At the GGA-PBEsol level, the band of the antisymmetric deformation of CH3 bonded to C (mixed with the scissor of CH2 bonded to C and N; 3 modes per cell) at the reacting site after the step (O)2Hf(NEtMe)2* + H2O → (O)2Hf(NEtMe)(OH)* + HNEtMe (earlier: Hf(NEtMe)4 binds at O-H and loses NEtMe as HNEtMe, then the grafted group loses NEtMe as HNEtMe to another O-H) on a-SiO2 (4.1 OH/nm²) (1.5 nm² cell) (remark: not checked against measurements; one small patch, and a learned potential made the glass; the product may have lower forms) shows an integrated IR absorption intensity per cell, polarised along the surface normal of 5.4 km/mol.